## Nb2CP (P6_3/mmc)
DFT (r2SCAN) results
phonon-limited resistivity at 300 K along the best direction in r2SCAN, with any correction for spin-orbit coupling: 16.51 μΩ cm